Calculated properties

Formula, Symmetry, Theory, ΔHf [eV/atom]
H2IRb, Pmmn, RPA@r2SCAN, -0.90